Calculated properties

LAK on r²SCAN geometries gives an O atom (bonded to 1 In, 1 Ga and 2 Zn; 3.31 Å from the defect) at interstitial H (charge +1; as a hydroxyl; nearest metals Ga at 2.3 Å, In at 2.6 Å, Ga at 2.6 Å, Zn at 2.7 Å and Ga at 2.9 Å) in amorphous InGaZnO4 (remark: such values missed their lab check; a learned potential made the glass) an oxygen-17 quadrupolar coupling C_Q of -2.22 MHz.